Computed values

formula  symmetry  theory  result
AgRuF7  P2_1/c  r2SCAN+rVV10  C46 -0.9 GPa
Sc3SiC3  Cmcm  r2SCAN  C11 314 GPa; C12 87.4 GPa; C13 70.8 GPa; C22 268 GPa; C23 60.7 GPa; C33 329 GPa
Tb4ZrAl15  R-3m  r2SCAN  C11 163 GPa; C12 36.0 GPa; C13 51.9 GPa; C33 175 GPa; C44 78.2 GPa; C14 -1.1 GPa
C12H12O2  P2_1/c  r2SCAN+rVV10  C11 24.2 GPa; C12 8.9 GPa; C13 8.5 GPa; C22 15.9 GPa; C23 11.5 GPa; C33 18.6 GPa
AgNiGaF6  P-31c  r2SCAN+U  C11 120 GPa; C12 69.0 GPa; C13 43.4 GPa; C33 53.3 GPa; C44 15.5 GPa; C15 5.9 GPa
Sr3LaCu4O8  Pmc2_1  r2SCAN  C44 60.6 GPa; C55 43.9 GPa; C66 45.6 GPa
NaPr(SeO4)2  P-1  r2SCAN  C45 5.6 GPa; C46 0.0 GPa; C56 -2.5 GPa
Ca2Ti7O16  R-3  r2SCAN  C11 323 GPa; C12 151 GPa; C13 144 GPa; C33 359 GPa; C44 121 GPa; C14 1.2 GPa
GaPO3Se  P1  r2SCAN  C45 3.7 GPa; C46 -1.8 GPa; C56 7.3 GPa
Ca8MgAu2  C2/m  r2SCAN  C46 0.6 GPa
Zr3Ir7Si4  C2/m  r2SCAN  C11 426 GPa; C12 165 GPa; C13 175 GPa; C22 390 GPa; C23 188 GPa; C33 374 GPa
Ba2Mg12Si7  P-3  r2SCAN  C11 116 GPa; C12 26.9 GPa; C13 20.7 GPa; C33 109 GPa; C44 40.4 GPa; C14 -1.1 GPa
C14H11NO3  P21  r2SCAN+rVV10  C44 4.2 GPa; C55 2.9 GPa; C66 4.2 GPa; C15 -1.1 GPa; C25 -2.4 GPa; C35 1.3 GPa
Y4Pd12In  Im-3m  r2SCAN  C11 174 GPa; C12 114 GPa; C44 28.7 GPa
Ba2LaHfO6  C2/m  r2SCAN  C11 175 GPa; C12 64.4 GPa; C13 87.2 GPa; C22 171 GPa; C23 80.8 GPa; C33 173 GPa
FeRu6Ga5  Cmmm  r2SCAN  C11 385 GPa; C12 122 GPa; C13 175 GPa; C22 383 GPa; C23 174 GPa; C33 339 GPa